First-principles data

With PBE+U, we obtain for AgGdSiO4 (Pnma) a formation energy of -2.88 eV per atom.